La<sub>2</sub>Pd<sub>6</sub>Sn (10-11) surface [P-3m1], 7.7 Å thin film by r2SCAN+SOC → work function 2.85 eV
YIrSi<sub>3</sub> (100) surface [I4mm], 4.2 Å thin film by DFT (LDA) → work function 4.64 eV